DFT results

rev-vdW-DF2 run on one Co adatom on Si(111):F (one F on each surface Si) (remark: the same calculation in r2SCAN+rVV10 missed its lab check on metal adatoms; the adatom is metastable, as it's lower once it enters or rearranges the surface; it lies within the top layers, so is no ordinary adatom; an idealized termination) finished: ΔE_ads from the free atom (negative = exothermic) = -3.785 eV
scalar-relativistic LDA run on pair of neutral In and I atoms in vacuum, lowest-energy state found, with respect to the isolated atoms (remark: not checked against measurements) finished: interaction potential at an internuclear distance of 0.8 Å = 732.4 eV, interaction potential at an internuclear distance of 0.9 Å = 466.4 eV, interaction potential at an internuclear distance of 1 Å = 294.9 eV, interaction potential at an internuclear distance of 1.1 Å = 187.7 eV, interaction potential at an internuclear distance of 1.2 Å = 121.1 eV, interaction potential at an internuclear distance of 1.3 Å = 79.14 eV
detailed balance with unit sticking on r2SCAN+rVV10//rev-vdW-DF2 run on adsorbed CH3NH2 on the silicon-terminated (210) surface of HfSi (indexed with b < c < a) (remark: the same calculation in rev-vdW-DF2 missed its lab check on binding energies) finished: base-10 logarithm of the desorption rate constant in s⁻¹ at 200 °C = 0.3, base-10 logarithm of the desorption rate constant in s⁻¹ at 300 °C = 3.0, base-10 logarithm of the desorption rate constant in s⁻¹ at 400 °C = 4.9
HISS run on monoclinic HfO2 (space group P21/c), Nb on Hf's site next to a vacancy of O, on the O site with 3 Hf neighbours at a mean 2.08 Å, net spin 1 μB at charge -2 and 2 μB at charge -3, in a metastable form at charge -2 (remark: the spin is unsure) finished: ΔQ (-2/-3) = 3.24 amu^½ Å, largest single-atom relaxation between charge states -2 and -3 = 0.23 Å
HSE06 hybrid DFT run on wurtzite GaN containing 16.7 at.% scandium relative to total cations, σ = 0, monodomain, single SQS configuration, Ga40Sc8N48 (remark: not checked against measurements) finished: elastic stiffness C11 = 323 GPa, elastic stiffness C12 = 137 GPa, elastic stiffness C13 = 113 GPa, elastic stiffness C33 = 312 GPa, elastic stiffness C44 = 88 GPa
HSE06 hybrid DFT run on β-MoSi2, N substitutional on Si (remark: this charge state isn't settled) finished: d_min(N–Si), q = -1 = 1.71 Å, N off-site displacement, q = -1 = 1.21 Å, d_min(N–Si), q = -3 = 1.72 Å, N off-site displacement, q = -3 = 1.81 Å, d_min(N–Si), q = -5 = 1.73 Å, N off-site displacement, q = -5 = 1.74 Å
harmonic transition-state theory on rev-vdW-DF2 run on the reaction Si(CH3)(OC(CH3)(CHC(CH3)(O)))* → SiOC(CH3)(CHC(CH3)(O))* + CH3* on Mo(110) (remark: this method missed its lab check on barriers) finished: log10(kf/s⁻¹) at 200 °C = 0.7, log10(kf/s⁻¹) at 300 °C = 2.8, log10(kf/s⁻¹) at 400 °C = 4.3, common logarithm of the rate constant of the back reaction in s⁻¹ per site, at 300 °C and unit coverages = 4.1
r2SCAN meta-GGA run on Ti at the coincidence boundary between Ru (0001) and hexagonal wurtzite AlN (000-1) terminated by N, areal solute density 1/0.76 nm⁻², commensurate 4:3 surface cells, θ = 30°, ε(AlN) = 0.5%, 0.5% (remark: this method missed its lab check; an idealized interface, with no sites tried inside the AlN; includes a transfer of charge that parted faces wouldn't have) finished: solute-induced change in the work of separation per solute atom in the Rice-Wang model, solute on the AlN side after fracture (negative = embrittling) = -2.38 eV, W_sep(segregated) − W_sep(clean) per unit area, solute on the AlN fracture surface = -0.50 J m⁻²
ωB97M(2) with measured sublimation enthalpies and rev-vdW-DF2's formation energy of the solid run on the reaction Ru(dmbd)(CO)3(g) + 6 AlH3(N(CH3)3)(g) → RuAl6(s) + dmbd(g) + 6 N(CH3)3(g) + 3 CO(g) + 9 H2(g), dmbd: 2,3-dimethylbutadiene (remark: the same calculation in ωB97M-V missed its lab check) finished: reaction enthalpy ΔH at T = 298 K = 1.16 eV
PBEsol (partly with r2SCAN force constants) + T-matrix and Boltzmann transport run on C (space group Fd-3m), substitutional S atom, q = +2, defect density 1×10²⁰ cm⁻³, without phonon-carrier scattering (remark: the same calculation in r2SCAN missed its lab check on dopants that give free carriers; from a small supercell, whose images affect the defect strongly) finished: lattice thermal conductivity reduction at 300 K = 58 %, increase in inverse thermal conductivity at 300 K = 0.60 m K/kW
RPBE run on P solute atom in the Σ9 (221)/[1-10] symmetric tilt GB of face-centred cubic Ir, one solute per 0.89 nm² of boundary area (remark: the same calculation in r2SCAN missed its lab check) finished: solute segregation energy to the lowest-energy site from a substitutional site in bulk Ir (negative if bound) = -1.92 eV
PBEsol ΔSCF on r2SCAN+rVV10 geometries run on clean NiSi(010) slab (Miller indices referred to the Pnma cell with b shortest), surface Si atom (bonded to 4 Ni and Si, and to N of the adsorbate; 0.2 Å above the adsorbate-free surface's top heavy atom) beside intact adsorbed SiMe3(NMe2), surface coverage 0.89 nm⁻² (remark: its lab check passed, but had no case like this; the thin slab distorts; the surface is metastable, as it has a lower form) finished: Si 2p3/2 core-level binding energy relative to EF (calibrated against one experimental peak) = 100.06 eV, Si 2p3/2 binding energy shift relative to the substrate peak = 0.29 eV
RPBE//rev-vdW-DF2 run on surface decomposition of CH3C(CH2)(CH3)N* to CH3C(CH2)CH3* + N* on the Si termination of Mo5Si3(110) (remark: not checked against measurements) finished: reaction energy with each species adsorbed separately = -0.50 eV
r2SCAN meta-GGA run on amorphous Ga-Zn oxide (Ga:Zn = 1:1), Ga atom (bonded to 4 O; 2.37 Å from the defect) at interstitial H (charge +1; as a hydroxyl; nearest metals Ga at 2.4 Å, Ga at 2.4 Å, Ga at 2.9 Å, Ga at 3.1 Å and Ga at 3.7 Å) (remark: not checked against measurements; a learned potential made the glass; without the cell's charged background, about 0.2 eV higher per unit of positive charge; with the core hole its sign may differ) finished: initial-state chemical shift of the Ga 1s binding energy from its mean in the defect-free film = 0.29 eV, initial-state Ga 1s core-level binding energy shift relative to the same atom in the defect-free structure = 0.25 eV
one-shot HSE06 on r2SCAN+rVV10 orbitals and geometries run on a free-standing (111) film of 5 cation layers cut from polar orthorhombic (Pca21) ZrO2, polar axis c, 1×2 cell, with 1 × (O²⁻ added on the positive face and O²⁻ taken off on the negative face) per 92 Å² cell (remark: not checked against measurements; the k-mesh can miss a band edge) finished: ionization potential of the positively poled surface = 7.80 eV, ionization potential of the negatively polarized surface = 7.52 eV, EA (positive polar face) = 2.65 eV, electron affinity E_vac − EC on the side with negative bound polarization charge = 2.36 eV, calculated bandgap energy (counting any surface states) = 5.2 eV
HSE06-D3(BJ)//r2SCAN+rVV10 run on amorphous Al2O3 with 7.2 OH per nm², reaction O-H* + Ru(tmm)(CO)3 → O-Ru(CO)3(tmm·H)* (Ru(tmm)(CO)3 = tricarbonyl(trimethylenemethane)ruthenium) at a full inhibitor layer of butylphosphonic acid (bound by BuPO3H2 + OH* → PC4H10O3* + H2O; 5.4 per nm²), less one molecule per cell,, 1.11 nm² cell (remark: not checked against measurements; from a constrained structure, not a true saddle; one patch of a glass that a learned potential made; the reference layer relaxed to a lower form; the slab has a lower form) finished: transition-state level, with the zero of energy at the separated reactants = 6.80 eV, barrier height measured from the adsorbed state = 7.37 eV, ΔE‡ shift of the TS level by the inhibitor (inhibited − uninhibited, best site on each) = 6.14 eV
HSE06 on r2SCAN geometries run on amorphous InGaZnO4, H atom (neighbours Ga at 1.60 Å (which has 3 O), Zn at 2.18 Å (4 O), In at 2.29 Å (5 O); nearest O at 2.44 and 2.63 Å) at an O vacancy holding one H (charge +1; as H on metal; the missing O was bonded to 1 In, 2 Ga and 1 Zn; nearest metals Ga at 1.8 Å, Zn at 2.1 Å, In at 2.3 Å, Ga at 2.3 Å and Ga at 3.4 Å) (remark: such values missed their lab check, which had only other elements; a learned potential made the glass) finished: C_Q (e²qQ/h) of ²H = 0.071 MHz, quadrupolar asymmetry = 0.25
harmonic transition-state theory on RPBE//rev-vdW-DF2 run on dissociation of adsorbed NHN into adsorbed N2 and H on Ru(10-15) finished: log10(kf/s⁻¹) at 200 °C = 3.5, log10(kf/s⁻¹) at 300 °C = 5.3, log10(kf/s⁻¹) at 400 °C = 6.5, common logarithm of the rate constant of the back reaction in s⁻¹ per site, at 300 °C and unit coverages = 1.5
transition-state theory on optB88-vdW//r2SCAN+rVV10 run on AlN(0001) with every outermost Al atom capped, 75% by NH2 and 25% by NH3, pyridine adsorbed, cell footprint 1.00 nm² (remark: not checked against measurements; the polar slab has an unscreened field) finished: Arrhenius activation energy Ea,des for desorption of the intact molecule, T = 250 °C = 0.49 eV, log10 of the first-order rate constant for molecular desorption in s⁻¹ at 150 °C = 10.0, log10 of the first-order rate constant for molecular desorption in s⁻¹ at 250 °C = 11.1, log10 of the first-order rate constant for molecular desorption in s⁻¹ at 350 °C = 11.9, log10 of the first-order rate constant for molecular desorption in s⁻¹ at 450 °C = 12.4
transition-state theory on optB88-vdW//r2SCAN+rVV10 run on a-Si3N4 with an areal density of 4.3 per nm² for NH2 and 4.3 per nm² for NH, reaction CH3O3S* + H* → MeSO3H at a full inhibitor layer of methanesulfonic acid (bound by MeSO3H + NH2* → CH3SO3* + NH3; 3.4 per nm²), cell footprint 1.16 nm² (remark: r2SCAN+rVV10 missed its lab check on layers' densities and losses; a lower path may exist; its edge-sharing tetrahedra may be unusually reactive; one patch of a glass that a learned potential made; the loss may only thin the layer; the slab has a lower form) finished: log10 of the net rate per site in s⁻¹ at 150 °C, ignoring competing reactions = -31.0, log10 of the net rate per site in s⁻¹ at 250 °C, ignoring competing reactions = -21.6, log10 of the net rate per site in s⁻¹ at 350 °C, ignoring competing reactions = -15.2, log10 of the net rate per site in s⁻¹ at 450 °C, ignoring competing reactions = -10.6
r2SCAN meta-GGA run on polar orthorhombic (space group No. 29) HfO2 with Si on 6.25% of cation sites and uncompensated V_O on 1.56% of the O sublattice, fully relaxed, single Hf30Si2O63 SQS (remark: not checked against measurements) finished: mean static k value at fixed strain = 23.2, one third of the trace of the optical dielectric tensor = 4.78, static relative permittivity εr along the long axis a at constant strain = 19.0, clamped static relative permittivity along b = 25.6, εc at fixed strain (static, polar axis) = 24.9
DLPNO-CCSD(T)/CBS//B3LYP-D4 plus ωB97M-V/SMD solvation run on the aqueous cleavage of the Si-B bond of SiH2(OH)-BH3⁻ (a cluster model of boron-doped silicon) by OH⁻, 3 further explicit waters, etchant at 1 mol/L, direct path with no adduct (remark: this method missed its lab check; continuum solvation is poor at so high a charge) finished: G(reactant complex) − G(separated reactants) at 25 °C = 24.9 kJ mol⁻¹, Gibbs free energy of the first transition state (H transfer) relative to the separated reactants at 25 °C = 159.4 kJ mol⁻¹, ΔG (separated reactants → intermediate, bond uncleaved, T = 25 °C) = 70.6 kJ mol⁻¹, Gibbs energy of the second transition state relative to the separated reactants (Si-O forms, Si-B breaks and H transfer, 25 °C) = 86.7 kJ/mol, free energy of the product complex with respect to the isolated reactants at 25 °C = -100.1 kJ mol⁻¹
harmonic free energies on rev-vdW-DF2 run on NO/Pt(111), 1.29 nm² of surface per periodic cell (remark: rough, and ignores reactions) finished: θeq at 200 °C and 10 Pa NO = 9.3 per nm², θeq at 300 °C and 10 Pa NO = 4.7 per nm², θeq at 400 °C and 10 Pa NO = 4.7 per nm²
CCSD(T)//ωB97X-D3(BJ) run on gas-phase ion-pair formation e⁻ + disilazane → SiH3NH⁺ (rearranged) + SiH3⁻ + e⁻ (remark: not checked against measurements) finished: thermochemical reaction threshold ΔE(0 K) = 9.10 eV